{"compound": "a shorted capacitor of polar (Pca21) Hf0.5Zr0.5O2 (001) between O-ended RuO2(100) electrodes", "system": "6 cation planes thick, ordered alloy, rutile RuO2 strained to fit the film, abrupt single-domain model, polarization counted from cubic fluorite, polarity named as it started, at the interface that the polarization points away from", "method": "r2SCAN+rVV10", "remark": "not checked against measurements; the film distorted out of its phase; the film reconstructed here", "areal density of contacts between oxygen in the film and ruthenium in the electrode [per nm²]": 7.6, "shortest O(film)–Ru(electrode) distance [Å]": 1.83, "mean contact distance d(O_film–Ru_electrode) [Å]": 1.95, "areal density of contacts between hafnium in the film and oxygen in the electrode [per nm²]": 6.3, "shortest Hf(film)–O(electrode) distance [Å]": 2.07, "mean contact distance d(Hf_film–O_electrode) [Å]": 2.30}